cobalt monosilicide (P213, cubic), Cl trapped at a vacancy of Co, Cl coordination: 5 Si + 2 Co by DFT-r2SCAN -> lowest of the three local vibrational mode energies of Cl (host atoms fixed) 25 meV, energy quantum of the second-highest of the three localised chlorine vibrations with the host held fixed 31 meV, highest vibrational mode energy ħω of Cl (host atoms fixed) 40 meV
molybdenum phosphide (P-6m2, hexagonal), Cl trapped at a vacancy of Mo, Cl coordination: 2 Mo + 6 P by DFT-r2SCAN -> lowest of the three local vibrational mode energies of Cl (host atoms fixed) 32 meV, energy quantum of the second-highest of the three localised chlorine vibrations with the host held fixed 36 meV, highest vibrational mode energy ħω of Cl (host atoms fixed) 48 meV
Ti2CN (I41/amd, tetragonal), chlorine interstitial migration, at rest Cl takes a site of C and pushes that atom out, at the highest saddle for diffusion in three dimensions, Cl next to 2 N and 4 Ti and 2 C, host N displaced off the lattice sites by DFT-r2SCAN -> energy ħω of the lower of the two Cl modes transverse to the diffusion path (frozen lattice) 57 meV, vibrational quantum of Cl for the higher of two modes orthogonal to the reaction coordinate (rigid host) 63 meV